Simulation summary

In experiments on CsF4Fe (α), the Néel temperature is 160.3 K (Mössbauer).
Task: estimate the PBE force theorem, Monte Carlo result for CsF4Fe (space group #123) (transition: Néel).
Answer: Néel temperature from the magnetic force theorem 481 K

When TlMnCl3 (phase not stated) is measured, the Néel temperature is 118 K (weakly ferromagnetic at 108 K).
Task: estimate the PBE force theorem, Monte Carlo result for cubic perovskite TlMnCl3 (space group Pm-3m) (transition: Néel).
Answer: Néel temperature from the magnetic force theorem 469 K

Task: estimate the PBE force theorem, Monte Carlo result for CoRh9 (space group #12) (transition: Néel).
Answer: Néel temperature from the magnetic force theorem 93 K